{"formula": "Sn4V6YGe2", "sg": "No. 191", "xc": "r2SCAN", "plasma energy [eV]": 2.33, "Fermi velocity vF (rms) [×10⁵ m/s]": 2.81, "electrical resistivity times electron MFP [×10⁻¹⁶ Ω m²]": 27.2, "lowest Drude plasma frequency [eV]": 1.87, "maximum plasma energy ħω_p [eV]": 2.53, "product of bulk resistivity and mean free path (ρ0λ) along the optimal axis [×10⁻¹⁶ Ω m²]": 23.2}
{"formula": "La4BiSb3", "sg": "I4/mmm", "xc": "r²SCAN+rVV10", "enthalpy of formation [eV atom⁻¹]": -1.5}